[RPBE + harmonic transition-state theory on rescaled rev-vdW-DF2 geometries and vibrations] H diffusion into the Si/Ti-terminated Ti5Si3(0001) surface, at 10.4 H nm⁻² (5 in the cell), for the most weakly bound adatom with the others left on the surface: lowest-energy surface site → lowest-energy site down to 2.15 Å, tunneling ignored (remark: not checked against measurements; the highest saddle may be that of a move along the surface; the saddle leads to a state with another adatom moved): log10 of the rate constant in s⁻¹ (300 °C) = 9.9, log10 of the rate constant in s⁻¹ (400 °C) = 10.4
[transition-state theory on r2SCAN+rVV10] amorphous-phase Ga2O3, reaction Ga-O + H2S → Ga-SH + H-O of one molecule with one Ga-O bond, breaking one 1.91 Å bond, chosen for its low saddle-point energy, between an attacked Ga with 5 O ligands and a leaving O linking 3 Ga at 120° and 121° to the bond (remark: not checked against measurements; a learned potential made the glass; other bonds change too; the search is unsure in glasses with a metal; rough, as the saddle's unstable mode wasn't resolved; the attacked bond doesn't fully break; no tunnelling or back reaction): log10 of the rate constant in s⁻¹ (once the molecule is beside the bond, 400 °C) = 7.8, log10 of the rate per bond in s⁻¹ (in equilibrium with the gas at 1 bar, 400 °C) = -0.6, log10 of the rate constant in s⁻¹ (once the molecule is beside the bond, 900 °C) = 9.8, log10 of the rate per bond in s⁻¹ (in equilibrium with the gas at 1 bar, 900 °C) = 1.6
[r2SCAN+rVV10 + harmonic transition-state theory on rescaled rev-vdW-DF2 geometries and vibrations] outward diffusion of N at the stepped Ir(211) surface, the most weakly bound atom of an adsorbed layer of 5.5 N atoms/nm² (4 per cell), with the others left on the surface, from its most stable site 2.15 to 4.3 Å deep to that up to 2.15 Å deep (remark: not checked against measurements): log10 of the rate constant in s⁻¹ (200 °C) = -5.5, log10 of the rate constant in s⁻¹ (300 °C) = -2.3, log10 of the rate constant in s⁻¹ (400 °C) = 0.0
[RPBE + harmonic transition-state theory on rescaled rev-vdW-DF2 geometries and vibrations] near-surface outward diffusion of atomic O in the Al-terminated NiAl(100) slab, O areal density 1.5 nm⁻², from the energetically preferred site 2.15–4.3 Å below the surface to that in the top 2.15 Å (remark: not checked against measurements): log10 of the rate constant in s⁻¹ (200 °C) = 12.2, log10 of the rate constant in s⁻¹ (300 °C) = 12.4, log10 of the rate constant in s⁻¹ (400 °C) = 12.5
[transition-state theory on r2SCAN+rVV10] amorphous-phase MgSiO3, reaction Mg-O + H2 → Mg-H + H-O of one molecule with one Mg-O bond, one typical site: 1.99 Å bond, attacked Mg with 5 O neighbors, leaving O with 1 Si and 2 Mg neighbors, angles to the bond 121° and 145° (remark: not checked against measurements; a learned potential made the glass; other bonds change too; may be several orders of magnitude too high; the search is unsure in glasses with a metal; the attacked bond doesn't fully break; a higher saddle may lie on the way; no tunnelling or back reaction): log10 of the rate constant in s⁻¹ (once the molecule is beside the bond, 25 °C) = -17.8, log10 of the rate per bond in s⁻¹ (in equilibrium with the gas at 1 bar, 25 °C) = -29.0
[r2SCAN+rVV10 + harmonic transition-state theory on rescaled rev-vdW-DF2 geometries and vibrations] outward diffusion of C at the Si/Ti-terminated C54-TiSi2(131) surface, axes a < b < c, 1.4 C atoms/nm², from its most stable site 2.15 to 4.3 Å deep to that up to 2.15 Å deep (remark: not checked against measurements): log10 of the rate constant in s⁻¹ (200 °C) = 6.6, log10 of the rate constant in s⁻¹ (300 °C) = 7.7, log10 of the rate constant in s⁻¹ (400 °C) = 8.5
[rev-vdW-DF2 + harmonic transition-state theory] outward diffusion of O at the W(100) surface, 1.2 O atoms/nm², from its most stable site 2.15 to 4.3 Å deep to that up to 2.15 Å deep (remark: this method missed its lab check): log10 of the rate constant in s⁻¹ (200 °C) = 11.8, log10 of the rate constant in s⁻¹ (300 °C) = 12.0, log10 of the rate constant in s⁻¹ (400 °C) = 12.2
[BEEF-vdW + harmonic transition-state theory on rescaled rev-vdW-DF2 geometries and vibrations] N migration (inward) at IrSi(011) (Si termination), lattice parameters ordered b < a < c, most weakly bound atom from the N adlayer of 5.1 atoms nm⁻² (4 per cell), remaining adatoms untouched on the surface, moving from its lowest-energy site at 0–2.15 Å depth to its lowest-energy site at 2.15–4.3 Å depth (remark: not checked against measurements; the layer reconstructs the surface, and other reconstructions may be lower; a whole plane shifted sideways, so it may depend on the slab's size; metastable, as a structure with another adatom moved lies lower): log10 of the rate constant in s⁻¹ (200 °C) = -4.2, log10 of the rate constant in s⁻¹ (300 °C) = -1.2, log10 of the rate constant in s⁻¹ (400 °C) = 1.0
[rev-vdW-DF2 + harmonic transition-state theory] S penetration into Ru(0001), 1.7 S atoms/nm², from the most stable surface site to the most stable site 2.15–4.3 Å below the surface (remark: not checked against measurements; the saddle leads to a state with a displaced host atom): log10 of the rate constant in s⁻¹ (200 °C) = -60.4, log10 of the rate constant in s⁻¹ (300 °C) = -47.7, log10 of the rate constant in s⁻¹ (400 °C) = -38.8
[r2SCAN+rVV10 + harmonic transition-state theory on rescaled rev-vdW-DF2 geometries and vibrations] inward diffusion of H at the Ti(0001) surface, 1.9 H atoms/nm², from its most stable site on the surface to that up to 2.15 Å deep, no tunneling (remark: the same calculation in rev-vdW-DF2 missed its lab check; magnetic, but relaxed without spin): log10 of the rate constant in s⁻¹ (200 °C) = 2.1, log10 of the rate constant in s⁻¹ (300 °C) = 4.1, log10 of the rate constant in s⁻¹ (400 °C) = 5.4
[rev-vdW-DF2 + harmonic transition-state theory] outward diffusion of C at the ferromagnetic Ni(111) surface, 2.1 C atoms/nm², from its most stable site 2.15 to 4.3 Å deep to that up to 2.15 Å deep (remark: this method missed its lab check): log10 of the rate constant in s⁻¹ (200 °C) = -7.4, log10 of the rate constant in s⁻¹ (300 °C) = -3.9, log10 of the rate constant in s⁻¹ (400 °C) = -1.3
[transition-state theory on r2SCAN+rVV10] amorphous SiO_x (x = 1.75) in a supercell of composition Si40O70, reaction Si-O + HBr → Si-Br + H-O of one molecule with one Si-O bond, site selected for a low-lying product state, Si–O distance 1.64 Å, first shell of 4 O for the attacked Si and 2 Si for the leaving O, Si–O–Si = 128° (remark: not checked against measurements; the glass is a bond-switching model; other bonds change too; may be several orders of magnitude too high; a higher saddle may lie on the way; no tunnelling or back reaction): log10 of the rate constant in s⁻¹ (once the molecule is beside the bond, 25 °C) = -32.5, log10 of the rate per bond in s⁻¹ (in equilibrium with the gas at 1 bar, 25 °C) = -38.3
[rev-vdW-DF2 + harmonic transition-state theory] near-surface outward diffusion of atomic N in the Si-terminated NiSi2(111) slab, nitrogen overlayer of 5.9 atoms/nm² (3 per cell), most loosely bound atom migrating from its most stable interstitial site in the top 2.58 Å to its most stable adsorption site, others left adsorbed (remark: not checked against measurements; the layer reconstructs the surface, and other reconstructions may be lower; a whole plane shifted sideways, so it may depend on the slab's size; the saddle leads to a state with a displaced host atom): log10 of the rate constant in s⁻¹ (200 °C) = -1.8, log10 of the rate constant in s⁻¹ (300 °C) = 0.8, log10 of the rate constant in s⁻¹ (400 °C) = 2.6
[rev-vdW-DF2 + harmonic transition-state theory] N diffusion into the Si-terminated hexagonal MoSi2(10-11) surface, 7 N adatoms per cell (9.8 per nm²), the least tightly bound one going from its lowest-energy absorbed state up to 2.15 Å deep to the lowest-energy one 2.15–4.3 Å deep, the rest staying on the surface (remark: not checked against measurements; the layer reconstructs the surface, and other reconstructions may be lower; a whole plane shifted sideways, so it may depend on the slab's size): log10 of the rate constant in s⁻¹ (200 °C) = -13.6, log10 of the rate constant in s⁻¹ (300 °C) = -8.9, log10 of the rate constant in s⁻¹ (400 °C) = -5.7
[rev-vdW-DF2 + harmonic transition-state theory] Cl diffusion into the Al/Ru-terminated RuAl(110) surface, 1.3 Cl atoms/nm², from the most stable surface site to the most stable site 2.15–4.3 Å below the surface (remark: not checked against measurements; the saddle leads to a state with a displaced host atom): log10 of the rate constant in s⁻¹ (200 °C) = -56.0, log10 of the rate constant in s⁻¹ (300 °C) = -44.2, log10 of the rate constant in s⁻¹ (400 °C) = -35.8
[BEEF-vdW + harmonic transition-state theory on rescaled rev-vdW-DF2 geometries and vibrations] inward diffusion of S at the Al-terminated γ-TiAl(110) surface, indices of the four-atom cell, 1.5 S atoms/nm², from its most stable site on the surface to that up to 2.15 Å deep (remark: not checked against measurements; the saddle leads to a state with a displaced host atom): log10 of the rate constant in s⁻¹ (200 °C) = -20.7, log10 of the rate constant in s⁻¹ (300 °C) = -14.9, log10 of the rate constant in s⁻¹ (400 °C) = -10.9